Computed values

SiO2 (amorphous, surface OH: 4.1 nm⁻²), band of the antisymmetric C-H stretch of CH3 bonded to O (6 modes per cell) at the reacting site before the step O-H* + O-Hf(OMe)3* → (O)2Hf(OMe)2* + MeOH (earlier: Hf(OMe)4 monomer binds at O-H and loses OMe as MeOH), 1.5 nm² cell
functional: r2SCAN+rVV10
remark: such values missed their lab check in r2SCAN+rVV10; one small patch, and a learned potential made the glass
lowest harmonic normal-mode frequency within the band: 3047 cm^-1
highest harmonic frequency in the band: 3066 cm^-1